an estimate of Ce³⁺'s light (r2SCAN+U ΔSCF and a learned potential's force constants, scaled to measurement) run on hydrophilite (CaCl₂) finished: estimated Ce³⁺ 5d–4f photoluminescence (PL) energy = 3.50 eV
r2SCAN run on SrZr₇Ta₈C₁₆ (P1̄) finished: incompressibility = 265 GPa
r2SCAN run on CuTa₂S₄ (P3m1) finished: incompressibility = 55 GPa
r2SCAN run on Ta7Nb8C16Sb (P-1), no spin finished: atomic volume = 11.3 A^3/atom
r2SCAN+rVV10 run on Cs₂GeO₂Se (100) surface (P2₁/c) finished: IE (semilocal DFT) = 3.27 eV, EA (semi-local DFT) = 0.03 eV
r2SCAN run on BaNb₄O₁₁ (P6₃22) finished: degree of elongation of the equilibrium particle shape = 1.206, equilibrium crystal shape (ECS) flatness = 1, average surface energy of the equilibrium crystal shape = 0.89 J/m^2, formation energy at a particle size of 5 nm = -2.904 eV/atom, equilibrium crystal shape (ECS) sphericity Ψ = 0.97
r2SCAN run on TaPd₅Au₂ (I4/mmm), interstitial Cl (Clᵢ) finished: binding energy Eb of one inserted Cl atom = -2.87 eV, relaxation volume Ω_rel of an interstitial chlorine atom = 27.5 Å3, change in total magnetic moment of the cell on adding one Cl atom = 0.00 μB
r2SCAN run on Ca2Ru2O7 (Fd-3m) finished: incompressibility = 168 GPa
r2SCAN+rVV10 run on Cs₂Zn₃SnP₄ (120) surface (Ibam), against: CdTe finished: IE (semilocal DFT) = 4.09 eV, EA (semi-local DFT) = 3.62 eV
r2SCAN run on ErTiGe (001) surface (P4/nmm) finished: r²SCAN ΔE_ads(H) = -0.41 eV, energy of adsorption of OH (r²SCAN meta-GGA) = -1.94 eV, atomic hydrogen adsorption energy minus OH adsorption energy from the r²SCAN meta-GGA = 1.53 eV
r2SCAN run on BiTeSe (C2/m) finished: mass density = 6.69 g/cm³, decomposition energy ΔEd (compound minus competing phases) = 43 meV per atom, cohesive energy = 2.63 eV/atom
the study of adsorption in HSE06 (starting from r2SCAN+rVV10's structures) run on ordered Ta₀.₅Nb₀.₅Te₂ (010) surface (P1) (remark: on one of two sides that nearly tie) finished: DFT-HSE06 adsorption energy of atomic hydrogen = 0.22 eV
r2SCAN run on TaVSi₄ (P2) finished: enthalpy of formation = -0.44 eV/atom
r2SCAN+rVV10 run on Sc₂TeS₂ (Immm) finished: net magnetization = 0.00 μB per atom
r2SCANh run on PdSn₇W₈O₃₂ (C2) finished: enthalpy of formation = -1.92 eV/atom
r2SCAN+D4 run on CdSb₄Se₇ (P3̄m1) finished: net magnetization = 0.00 μB per atom